DFT results

DD-r²SCANH with spin-orbit coupling predicts that KLaHg2Se4 (#164) has a bandgap difference (lowest direct − fundamental, DD-r2SCANH) of 0.00 eV. DD-r²SCANH with spin-orbit coupling predicts that Cs2NaBP2 (#12) has a bandgap difference (lowest direct − fundamental, DD-r2SCANH) of 0.21 eV.